DFT results

Q: What does PBEsol give for the complex formed by O in an interstitial position and a substitutional Al dopant in Ge (Cs-symmetric defect with net charge -1, using measured cell parameters)?
A: The d(Al–O) at the defect (64-atom host supercell, 1 k-point) is 1.713 Å.